Computed values

Within DFT (r2SCAN), a (210)-oriented surface of Ca3Ge5Lu2 (space group Pnma) is found to have a work function of 3.49 eV. AsBaNi2P (space group I4mm) was studied in DFT (r2SCAN), where its magnetic moment equals 0.00 μB per atom. BrC2SSc4 (space group P-6m2) was studied in DFT (r2SCAN), where its incompressibility equals 106 GPa. Within DFT (r2SCAN), C3Sc2 (space group I4/mmm) is found to have an incompressibility of 139 GPa.